DFT results

With PBEsol, we obtain for CoCu3 (Pmmm) a net magnetization of 0.37 μB per atom.